Simulation summary

The reaction O(g) → O(surface) on initially clean Ag(111) after adsorption of 20.8 O atoms per nm² (lateral cell area of 0.86 nm²) was studied in r2SCAN+rVV10 (remark: this method missed its lab check; a rebuilt layer, which a real surface needn't reach; the slab may be too thin), where its integral reaction energy at this coverage, averaged from zero coverage equals -3.32 eV.
The Be–B complex (Be_Ga–B_Ga) in hexagonal gallium(III) nitride (charge 0, spin 1/2, about Cs symmetry, nucleus: N with 1 B at 1.60 Å and 2 Ga at 2.01 Å, with the most spin) was studied in r2SCAN on HSE06 geometries (remark: in a test radical the isotropic part was over 25% off the all-electron value), where its ¹⁴N isotropic hyperfine coupling constant equals 56.9 MHz and its dipolar hyperfine coupling T of ¹⁴N (A∥ = A_iso + 2T) equals 37.0 MHz.
Within RPBE//rev-vdW-DF2, the reaction CH3I* → CH3* + I* on Al/Cu-terminated θ-CuAl2(101) (remark: not checked against measurements) is found to have a reaction energy with each species adsorbed separately of -1.56 eV.
The H–Cl complex (H_i–Cl_Te) in zinc-blende cadmium telluride (charge 0, Cs symmetry, atom: the defect's Cl, with 3 Cd and 1 H as neighbours) was studied in r2SCAN, where its on-site IFC along the stiffest principal axis (rest of the lattice fixed) equals 4.52 eV/Å², its self-force constant along the middle principal axis with the rest of the lattice frozen equals 2.70 eV/Å² and its lowest eigenvalue of the single-atom Hessian (all other atoms frozen) equals 0.40 eV/Å².
Within harmonic transition-state theory on optB88-vdW//rev-vdW-DF2, the reaction NiCl2* → NiCl* + Cl* on Ni/Si-terminated NiSi(111) precovered with 2.6 H per nm² (1.16 nm² cell) (remark: the same calculation in rev-vdW-DF2 missed its lab check on clean surfaces' barriers; the layer rearranges into a higher form than its reference, and a lower one may exist) is found to have a log10 of the reverse rate constant in s⁻¹ at 300 °C, per site at unit coverages of 6.1 and a log10 of the reactive sticking coefficient at 300 °C, neglecting site blocking by the layer of 0.0.
antipolar orthorhombic (Pbca) ZrO2 with Y on 12.5% of the cation sites and compensating vacancies on 3.12% of the O sites (clamped to the polar phase's (001) plane at -2% biaxial strain, in its own lowest orientation, one quasi-random Zr28Y4O62 cell) was studied in HSE06 on r2SCAN+rVV10 geometries (remark: not checked against measurements), where its calculated band gap (counting any defect levels) equals 5.26 eV.
Within PBEsol, the tungsten impurity atom on the (0001) facet of ruthenium metal in P6_3/mmc (W dopant in a topmost-layer Ru site midway across the terrace, line density 1 per 8.1 Å of step, close-packed B step (triangular riser), non-reconstructed (01-19) vicinal face, A-B step alternation, 10.5 Å mean terrace width) is found to have a height relative to the unrelaxed terrace of -0.05 angstrom and a closest W-Ru contact of 2.57 angstrom.
Within PBE0-D3(BJ)//ωB97X-D3(BJ), the pre-reaction complex of the gas-phase ligand exchange WH2Br3 + BH3 → WH3Br2 + BH2Br (S = 1/2) (remark: not checked against measurements; strong spin-orbit coupling is left out) is found to have an enthalpy at 298 K with respect to the infinitely separated reactants of -137.0 kJ mol⁻¹.
the gas-phase ligand exchange Rh(acac)(cod) + AlI3 → Rh(cod)I + Al(acac)I2 (acac: acetylacetonate, cod: 1,5-cyclooctadiene) was studied in transition-state theory with Eckart tunneling on ωB97M-V//ωB97X-D3(BJ) (remark: not checked against measurements; a far lower saddle may exist; overstated, as the saddle lies below the reactants; another path may be far faster), where its base-10 logarithm of the limiting high-pressure rate constant k∞ in cm³ molecule⁻¹ s⁻¹ at 100 °C equals -10.2, its base-10 logarithm of the limiting high-pressure rate constant k∞ in cm³ molecule⁻¹ s⁻¹ at 200 °C equals -11.4, its base-10 logarithm of the limiting high-pressure rate constant k∞ in cm³ molecule⁻¹ s⁻¹ at 300 °C equals -12.3 and its base-10 logarithm of the limiting high-pressure rate constant k∞ in cm³ molecule⁻¹ s⁻¹ at 400 °C equals -12.9.
Within optB88-vdW//rev-vdW-DF2, cleavage of Si3H8* into SiH3SiHSiH3* + H* on a CoSi2(111) slab terminated by Si and pre-covered by 3.6 CO per nm² (simulation cell of 1.12 nm² in the surface plane) (remark: the same calculation in rev-vdW-DF2 missed its lab check on clean surfaces' barriers; any barrier to entering the layer is left out) is found to have an apparent activation barrier, referenced to the gas-phase reactant of -0.06 eV.
Within LAK ΔSCF on r2SCAN geometries, a Ga atom (neighbours O at 1.83, 1.97, 1.99, 2.00, 2.08 and 2.26 Å; nearest metal Ga at 2.83 Å; 2.69 Å from the defect) at interstitial H (charge +1; as a hydroxyl; nearest metals Ga at 2.4 Å, Ga at 2.6 Å, Ga at 2.7 Å, In at 2.8 Å and In at 2.9 Å) in non-crystalline In-Ga oxide of metal composition In:Ga = 1:5 (remark: not checked against measurements; a learned potential made the glass; without the cell's charged background, about 0.2 eV higher per unit of positive charge) is found to have a ΔEB(Ga 2p) with respect to the pristine-film Ga average of -0.03 eV.
the gas-phase reaction WBr4Cl + HCl → WBr3Cl2 + HBr was studied in ωB97X-D3(BJ), where its d(W-Br) for the reacting bond of reactant 1 equals 2.38 angstrom, its Mayer bond order of the reacting W-Br bond in the first reactant equals 1.21, its Hirshfeld stockholder charge of the first reactant's tungsten atom equals 0.41 e, its length of the reacting H–Cl bond in the second reactant equals 1.28 angstrom and its MBO of the reacting H–Cl bond in reactant 2 equals 0.99.
A P substitutional on Zn (P_Zn) in ordered Mg0.125Zn0.875Se in F-43m (ordered-alloy host, Wyckoff position 24g, coordinated by 4 Se atoms (mean bond length 2.46 Å)) was studied in HSE06, where its emission FWHM at 300 K for hole capture in charge state 0 equals 0.53 eV.
Within LAK on r2SCAN geometries, an O atom (bonded to 3 In and 1 Ga; to 2 In and 1 Ga without the defect; 2.49 Å from the defect) at an O vacancy holding one H (charge -1; as H on metal; the missing O was bonded to 3 In and 1 Ga; nearest metals In at 2.0 Å, Ga at 2.1 Å, In at 2.2 Å, In at 2.2 Å and Zn at 3.3 Å) in amorphous In-Ga-Zn oxide (In:Ga:Zn = 3:1:2) (remark: such values missed their lab check; a learned potential made the glass; it may ionize in a larger cell; metals trap two of the electrons, and in HSE06 such forms are almost never as stable as charge +1; the sign means little, as η is near 1) is found to have an oxygen-17 quadrupolar coupling C_Q of -2.49 MHz.
Within PBEsol, the band of the symmetric N-H stretch of NH2 bonded to Si (the lower in wavenumber of 2 such; one mode per cell) at the reacting site after the step N-H* + SiMe3(NMe2) → N-SiMe3* + HNMe2 on a-Si3N4 with NH2 and NH surface densities of 4.3 and 4.3 nm⁻² (lateral cell size 1.2 nm²) (remark: not checked against measurements; one small patch, and a learned potential made the glass; the product may have lower forms) is found to have a per-cell infrared absorption intensity for light polarized normal to the surface of 1.4 km/mol.
An O atom (bonded to 2 Ga and 1 Zn; 2.89 Å from the defect) at an O vacancy holding two H (charge +2; as one H on metal and a hydroxyl; the missing O was bonded to 3 Ga; nearest metals Ga at 1.9 Å, Ga at 2.0 Å, Ga at 2.1 Å, Zn at 3.0 Å and Ga at 3.1 Å) in amorphous Ga-Zn oxide (Ga:Zn = 5:1) was studied in r2SCAN (remark: such values missed their lab check; a learned potential made the glass), where its oxygen-17 quadrupolar coupling C_Q equals 6.33 MHz and its η (EFG) equals 0.54.
a single Zn adatom on Ir(111) was studied in transition-state theory on PBEsol with r2SCAN+rVV10's prefactor (remark: the same calculation in r2SCAN+rVV10 missed its lab check on barriers; only a scale, as the barrier is under 3 kT), where its single-path hopping rate in the most favorable direction at 400 °C equals 2e+11 s⁻¹.
gaseous Co(NH2)(chd) (name: amido(1,3-cyclohexadiene)cobalt) was studied in G0W0@ωB97X-D3(BJ)//ωB97X-D3(BJ) (remark: not checked against measurements; a ground state's spin is unsure), where its binding energy of occupied level 25, counted from the highest, with levels of like energy grouped equals 14.5 eV, its binding energy of occupied level 26, counted from the highest, with levels of like energy grouped equals 14.6 eV, its binding energy of occupied level 27, counted from the highest, with levels of like energy grouped equals 14.7 eV, its binding energy of occupied level 28, counted from the highest, with levels of like energy grouped equals 15.7 eV, its binding energy of occupied level 29, counted from the highest, with levels of like energy grouped equals 16.6 eV and its binding energy of occupied level 30, counted from the highest, with levels of like energy grouped equals 17.3 eV.
the reaction CH4* → CH3* + H* on Al/Ru-terminated RuAl(110) was studied in rev-vdW-DF2 (remark: not checked against measurements), where its reaction energy with each species adsorbed separately equals -0.20 eV.
Within rev-vdW-DF2, a single W adatom on θ-TaN(0001), with a full layer of NH in the places of the next N (remark: the same calculation in r2SCAN+rVV10 missed its lab check on barriers; the search for paths was incomplete; a lower route may have been missed; the adatom is metastable, as it's lower once it enters or rearranges the surface; it may sink or react before it hops; a saddle lies slightly off the traced path; it has partly or wholly broken a bond of the surface; an idealized termination) is found to have an adatom migration barrier for hopping in the most favourable direction of 2.098 eV.
The O atom (of those within 4 Å) whose 1s level changes most at an O vacancy holding two H (charge 0) in non-crystalline Ga-Zn oxide of metal composition Ga:Zn = 2:1 was studied in r2SCAN ΔSCF (remark: not checked against measurements; a learned potential made the glass), where its mean O 1s core-level binding-energy shift over 8 sites (relative to the O mean in the defect-free film) equals 0.08 eV, its shift in O 1s core-electron binding energy (ΔCEBE) from the O average of the film without defects, minimum of 8 sites equals -0.41 eV, its O 1s binding energy minus its mean over O atoms in the defect-free film, highest of 8 sites equals 0.48 eV and its O 1s ΔBE spread (1σ over 8 sites) equals 0.32 eV.
Within PBEsol, the band of the antisymmetric deformation of GeH3 bonded to Si (2 modes per cell) at the reacting site after the step GeH4(g) → GeH3* + H* (at the two atoms of one dimer (bare Si and bare Sn)) on bare Si(001)-2×1 (lateral cell size 2.4 nm²) (remark: not checked against measurements; the product may have lower forms) is found to have a per-cell infrared absorption intensity for light polarized normal to the surface of 1.9 km/mol.
Within r2SCAN, anatase TiO2:Cl (I41/amd) with Cl_O on 0.781% of O sites, 4.6×10²⁰ cm⁻³ (periodic array of neutral dopants, at the undoped r2SCAN lattice, a competing form, site symmetry mm2) (remark: not checked against measurements) is found to have an energy relative to the preferred form with site symmetry m of 0.10 eV, a mean bond distance between the chlorine atom and its first neighbours of 2.340 angstrom, a shortest distance from Cl to an atom in its first coordination shell of 2.270 angstrom, a largest distance from Cl to a nearest neighbor of 2.481 angstrom and an off-centre displacement of chlorine of 0.42 angstrom.
Within PBEsol on HSE06 geometries, an N vacancy (charge +1; 1.2 Å into the amorphous Si3N4 from the interface; nearest its centre are Si at 1.6 Å, Si at 1.7 Å and N at 2.6 Å) in a stack of Si3N4 on Si(111) (remark: atoms' shifts narrowly missed their lab check; one small model of the interface; atoms move off their sites) is found to have an initial-state shift in the 2p binding energy of one silicon atom caused by the defect centered 3.5 Å away of 0.26 eV, an initial-state shift in the 2p binding energy of one silicon atom caused by the defect centered 3.7 Å away of 0.28 eV, an initial-state N 1s BE shift due to the defect for the atom with the lower of 2 distinct values 3.7 Å from its center of 0.15 eV and an initial-state contribution to the defect-induced N 1s binding-energy shift ΔEB of an individual atom 3.7 Å from the defect center (algebraically higher of 2 distinct shifts at that distance) of 0.33 eV.
Within r2SCAN-D4//ωB97X-D3(BJ), the gas-phase reaction PtF6 + N2H4 → Pt(NH2NH)F5 + HF (remark: the same calculation in ωB97M-V missed its lab check on activation energies; strong spin-orbit coupling is left out) is found to have a ΔH‡ (298 K, triplet path, vs. separated reactants) of -151.9 kJ mol⁻¹.
Within a collision-limit estimate on ωB97M-V//PBE0-D3(BJ), the gas-phase reaction Y(Me-amd)3 → Y(Me-amd)2 + Me-amd (Me-amd: N,N'-dimethylacetamidinato) (remark: not checked against measurements) is found to have a log10 of an upper bound on the high-pressure rate constant in s⁻¹ at 200 °C of -33.0, a log10 of an upper bound on the high-pressure rate constant in s⁻¹ at 300 °C of -23.7 and a log10 of an upper bound on the high-pressure rate constant in s⁻¹ at 400 °C of -17.1.
gaseous InMe2(OPh) (name: dimethyl(phenoxo)indium) was studied in binary-encounter-Bethe (BEB) theory on G0W0 levels//ωB97X-D3(BJ) (remark: not checked against measurements), where its total cross section for ionization by electron impact at 50 eV equals 25.7 Å², its total cross section for ionization by electron impact at 70 eV equals 27.2 Å², its total cross section for ionization by electron impact at 100 eV equals 26.5 Å², its total cross section for ionization by electron impact at 200 eV equals 21.2 Å², its total cross section for ionization by electron impact at 500 eV equals 12.6 Å² and its total cross section for ionization by electron impact at 1000 eV equals 7.70 Å².
Within r2SCAN + T-matrix and Boltzmann transport, Se on O's site in bixbyite In2O3 in Ia-3 (charge +4, Se relaxed off the site, like an interstitial beside a vacancy, no free-carrier scattering, 1e20 defects/cm³) (remark: this method missed its lab check on dopants that give free carriers; the defect's scattering is probably a little low) is found to have an avg. phonon-defect scattering rate (ΔIFC only, f = 0.5 THz) of 0.38 ns⁻¹, an avg. phonon-defect scattering rate (ΔIFC only, f = 1 THz) of 7.8 ns⁻¹, an avg. phonon-defect scattering rate (ΔIFC only, f = 1.5 THz) of 73 ns⁻¹, an avg. phonon-defect scattering rate (ΔIFC only, f = 2 THz) of 200 ns⁻¹, an avg. phonon-defect scattering rate (ΔIFC only, f = 3 THz) of 190 ns⁻¹ and an avg. phonon-defect scattering rate (ΔIFC only, f = 4 THz) of 170 ns⁻¹.
Within HSE06, As-on-Ga substitution close to the Al2O3/In0.5Ga0.5As(110) heterointerface (5.0 Å into In0.5Ga0.5As from interface 2, lower (110) face of In0.5Ga0.5As against Al2O3, site bonded to 4 As) (remark: one site in one model) is found to have a total spin magnetic moment (q = 0) of 0.00 μ_B, a shortest bond length of the As atom, to As, charge state 0 of 2.579 angstrom and an IAO charge of the As atom, charge state 0 of 0.21 e.
Within r2SCAN on HSE06 geometries, S on O's site next to interstitial Cu in alpha-quartz SiO2 in P3221 (charge 0, spin 1/2, about C1 symmetry, nucleus: O with 2 Si at 1.62 to 1.63 Å, 4.48 Å from the atom with the most spin) (remark: this charge is never the stable one; in a test radical the isotropic part was over 25% off the all-electron value) is found to have a ¹⁷O hyperfine coupling (Axx + Ayy + Azz)/3 of -6.69 MHz and an electron–nuclear dipolar coupling constant T for ¹⁷O (A∥ = A_iso + 2T) of -2.45 MHz.
Within DD-PBE0 on HSE06 geometries, a vanadium substitutional on Si paired with an As substitutional on Si in 4H-silicon carbide in P6_3mc (4H polytype, charge +1, spin 1/2, on the hexagonal site of Si and the quasi-cubic site of Si, about Cs symmetry, nucleus: Si with 4 C at 1.86 to 1.89 Å, 3.11 Å from the atom with the most spin, mean of 2 alike) is found to have a Voronoi spin population of the atom of 0.009 electrons.
Within r2SCAN+rVV10//rev-vdW-DF2, the dissociation of Ni(CH2CHCH2)2* into Ni(CH2CHCH2)* and CH2CHCH2* on the Al/Ni-terminated NiAl(110) surface precovered with 22.4 Ni atoms per nm² (simulation cell of 0.94 nm² in the surface plane) (remark: the same calculation in rev-vdW-DF2 missed its lab check on clean surfaces' barriers; the barrier may be too high, as the path starts above the reactants' lowest state; the saddle has no imaginary mode on a rigid slab; the surface itself rearranges; may include the slab's own magnetism; the layer rearranges into a higher form than its reference, and a lower one may exist; the saddle is mainly another motion than the bond's breaking; it binds differently on the clean surface) is found to have a TS energy shift, covered minus clean surface, gas-referenced of -2.29 eV.